DFT results

## In4SbAs3 (P-43m)
r2SCAN+rVV10 results
plasmonic quality −ε1/ε2 at 300 nm: 0.00